Task: estimate the r²SCAN result for an O atom (neighbours Zn at 1.94 Å (which has 5 O), Zn at 2.01 Å (4 O), In at 2.13 Å (5 O), Zn at 2.14 Å (4 O); 2.44 Å from the defect) at interstitial H (charge -1; as H on metal; nearest metals Zn at 1.6 Å, Zn at 1.7 Å, Ga at 2.7 Å, In at 2.9 Å and In at 3.3 Å) in a-InGaZnO4 (cooling rate 3 K/ps) (remark: not checked against measurements; a learned potential made the glass; usually not the lowest form at this charge; without the cell's charged background, about 0.2 eV higher per unit of positive charge; with the core hole its sign may differ).
Answer: initial-state ΔBE(O 1s) vs. the O mean in the defect-free film -0.47 eV and O 1s binding energy shift in the initial-state approximation, relative to the same atom without the defect -0.70 eV